When an O atom (bonded to 1 In, 1 Ga and 1 Zn; 3.51 Å from the defect) at interstitial H (charge -1; as H on metal; nearest metals In at 1.8 Å, In at 2.1 Å, Ga at 3.3 Å, Zn at 3.4 Å and In at 3.6 Å) in In-Ga-Zn oxide (amorphous, 2:2:1 metal atomic ratio) is calculated with HSE06 on r²SCAN geometries (remark: such values missed their lab check; a learned potential made the glass; usually not the lowest form at this charge), the quadrupole coupling C_Q of ¹⁷O is 5.98 MHz.

We ran rev-vdW-DF2 on adsorbed Al(CH3) on the (110) surface of molybdenum (slab cell with a surface area of 1.12 nm²) (remark: not checked against measurements) and found that its mean formation energy per adsorbate (0.9 per nm², against Al(s), CH4(g) and H2(g)) is -0.63 eV, its mean formation energy per adsorbate (3.6 per nm², against Al(s), CH4(g) and H2(g)) is -0.84 eV, its mean formation energy per adsorbate (7.1 per nm², against Al(s), CH4(g) and H2(g)) is -0.87 eV, its mean formation energy per adsorbate (8.9 per nm², against Al(s), CH4(g) and H2(g)) is -0.83 eV, its mean formation energy per adsorbate (9.8 per nm², against Al(s), CH4(g) and H2(g)) is -0.69 eV and its mean formation energy per adsorbate (10.7 per nm², against Al(s), CH4(g) and H2(g)) is -0.58 eV.